First-principles data

Q: What does DFT-r2SCAN give for tetragonal Ti2 W1 Zn1 (P4/mmm)?
A: The nearest neighbours (Ti–W) is 2.70 Å and the nearest neighbours (Ti–Zn) is 2.77 Å.

Q: What does DFT-r2SCAN give for tetragonal Co2 Fe3 (I4/mmm)?
A: The nearest neighbours (Fe–Co) is 2.45 Å.